Simulation summary

## monoclinic CrAsS₄ (#13)
PBE results
magnetization M: 0.00 μ_B/atom

## cubic LuRu₃B (#221)
r²SCAN results
magnetization M: 0.00 μ_B/atom